Simulation summary

1. Pt₂PdP₆ (space group Pnnm, orthorhombic): HSE06 calculated band gap 0.00 eV